DFT results

## short-circuited SrRuO3/BaTiO3/SrRuO3 (001) capacitor with a tetragonal P4mm film and RuO2-terminated electrodes, ferroelectric thickness 13 cation layers, BaO terminal planes, cubic perovskite SrRuO3 contacts strained to match the film, ideally abrupt interfaces, one domain
r2SCAN+rVV10 results
remark: not checked against measurements
out-of-plane polarization at the film center normalized to the bulk value: 43 %

## short-circuited SrIrO3/KNbO3/SrIrO3 (001) capacitor with a tetragonal P4mm film and SrO-terminated electrodes, ferroelectric thickness 17 cation layers, NbO2 terminal planes, cubic perovskite SrIrO3 contacts strained to match the film, ideally abrupt interfaces, one domain
r2SCAN+rVV10 results
remark: not checked against measurements; carriers spilled into the film in r2SCAN+rVV10, so barriers and fields reflect a pinned band edge, not the interface
out-of-plane polarization at the film center normalized to the bulk value: 73 %

## MFM capacitor at 0 V (ferroelectric: tetragonal P4mm PbTiO3 (001), both electrodes: Ag (001)), 17 cation planes thick, ending in PbO, fcc Ag strained to fit the film, abrupt single-domain model
r2SCAN+rVV10 results
remark: not checked against measurements; the electrode is strained by up to 5.0%; a band edge is near the Fermi level in r2SCAN+rVV10, so carriers may spill into the film
out-of-plane polarization at the film center normalized to the bulk value: 69 %

## short-circuited Co(0001)/Hf0.5Zr0.5O2(111)/Co(0001) capacitor with a polar Pca2_1 film, thickness: 6 cation planes, alloy: ordered, electrodes: hcp Co strained to the film, model: abrupt single-domain, P reference: cubic fluorite
r2SCAN+rVV10 results
remark: not checked against measurements
out-of-plane polarization at the film center normalized to the bulk value: 99 %

## hexagonal wurtzite Ga0.67Sc0.33N(0001) slab between the N-terminated (111) surfaces of two TiN electrodes shorted together, ferroelectric: 8 cation layers, single domain, ordering: zigzag minority-cation chains, electrodes: rock-salt TiN strained to the ferroelectric, interfaces: abrupt
r2SCAN+rVV10 results
remark: not checked against measurements
out-of-plane polarization at the film center normalized to the bulk value: 97 %

## hexagonal wurtzite AlN(0001) slab between the Ti-terminated (111) surfaces of two TiN electrodes shorted together, sharp-interface monodomain model, 6 cation planes, TiN (NaCl prototype, Fm-3m) strained to the film's in-plane cell
r2SCAN+rVV10 results
remark: not checked against measurements; the film is so thin that its interfaces distort its middle
out-of-plane polarization at the film center normalized to the bulk value: 101 %

## hexagonal wurtzite AlN(0001) slab between the N-terminated (111) surfaces of two NbN electrodes shorted together, sharp-interface monodomain model, 8 cation planes, NbN (NaCl prototype, Fm-3m) strained to the film's in-plane cell
r2SCAN+rVV10 results
remark: not checked against measurements; an electrode reconstructed
out-of-plane polarization at the film center normalized to the bulk value: 98 %

## a shorted capacitor of polar (Pca21) Hf0.5Zr0.5O2 (111) between Ru(0001) electrodes, 6 cation planes thick, ordered alloy, hcp Ru strained to fit the film, abrupt single-domain model, polarization counted from cubic fluorite, with 1/2 N added for each outermost cation at its top interface, polarized away from the top interface
r2SCAN+rVV10 results
remark: not checked against measurements
out-of-plane polarization at the film center normalized to the bulk value: 96 %

## short-circuited W(110)/ZrO2(001)/W(110) capacitor with a polar Pca2_1 film, abrupt single-domain model, 6 cation planes across the film, bcc W lattice-matched to the film by strain, cubic fluorite as the polarization reference
r2SCAN+rVV10 results
remark: not checked against measurements; the film is so thin that its interfaces distort its middle
out-of-plane polarization at the film center normalized to the bulk value: 105 %

## polar o-phase (Pca21) ZrO2(001) with CoAl(110) top and bottom contacts shorted together, 8-cation-layer monodomain film, abrupt interfaces, CsCl-type CoAl electrodes strained to match, cubic fluorite as the polarization reference
r2SCAN+rVV10 results
remark: not checked against measurements; the electrode is strained by up to 6.5%
out-of-plane polarization at the film center normalized to the bulk value: 120 %

## a shorted capacitor of polar (Pca21) Hf0.5Zr0.5O2 (001) between Al(111) electrodes, 8 cation planes thick, ordered alloy, fcc Al strained to fit the film, abrupt single-domain model, polarization counted from cubic fluorite
r2SCAN+rVV10 results
remark: not checked against measurements; the electrode is strained by up to 6.9%
out-of-plane polarization at the film center normalized to the bulk value: 103 %

## short-circuited W(110)/Hf0.5Zr0.5O2(001)/W(110) capacitor with a polar Pca2_1 film, 8 cation planes thick, ordered alloy, bcc W strained to fit the film, abrupt single-domain model, polarization counted from cubic fluorite, with 1/2 O removed and 1/2 F added for each outermost cation at its top interface, polarized away from the top interface
r2SCAN+rVV10 results
remark: not checked against measurements
out-of-plane polarization at the film center normalized to the bulk value: 112 %